First-principles data

[PBEsol] MgAs2P2 (P21/c): polycrystalline transverse sound velocity = 2.876 km s⁻¹, Debye temperature derived from elastic moduli = 343.8 K
[PBEsol] PbTiZrO2 (Cmcm) (remark: doubtful): polycrystalline transverse sound velocity = 2.325 km s⁻¹, Debye temperature derived from elastic moduli = 311.6 K
[PBEsol] Zn2LiNa3Ge2Se8 (P1): polycrystalline transverse sound velocity = 1.510 km s⁻¹, Debye temperature derived from elastic moduli = 170.8 K
[PBEsol] Ga3AlSiO8 (Cm): polycrystalline transverse sound velocity = 4.298 km s⁻¹, Debye temperature derived from elastic moduli = 656.9 K
[PBEsol] SrGeF (R-3m): polycrystalline transverse sound velocity = 2.742 km s⁻¹, Debye temperature derived from elastic moduli = 331.4 K
[PET-OMat-S (machine-learned potential)] Co3KCs2Se6 (C2/m): polycrystalline transverse sound velocity = 2.070 km s⁻¹, Debye temperature derived from elastic moduli = 239.4 K
[r2SCAN] GaCuTeSe (Cc): polycrystalline transverse sound velocity = 2.281 km s⁻¹, Debye temperature derived from elastic moduli = 260.9 K
[PBEsol] Sn2GeSiO8 (Cmmm): polycrystalline transverse sound velocity = 4.327 km s⁻¹, Debye temperature derived from elastic moduli = 658.5 K